Formula	Case	Theory	Remark	Ir-C bond length in the transition state (breaking bond) [Å]	Magnitude of the TS imaginary frequency with the slab atoms held fixed [cm⁻¹]	Q_ads^TS (Bader, net) [e]	Zero-point energy contribution to the forward activation barrier [eV]
the reaction Ir(C2H4)* → Ir* + C2H4* on Ir(111) precovered with 3.9 I per nm²	1.03 nm² cell	rev-vdW-DF2	DFT didn't follow the whole path	2.47	89	-0.08	-0.04